{"formula": "Hf2S", "sg": "P63/mmc", "case": "yttrium on the hafnium site, 1 in 16", "xc": "HSE06", "substitution energy [eV]": -0.10}